| compound | theory | shortest distance across [Å] | interface dipole [eV] |
|---|---|---|---|
| P4/mcc TaTe4(100) on Pm-3m BaZrO3(100) | r2SCAN+rVV10 | 3.20 | 0.07 |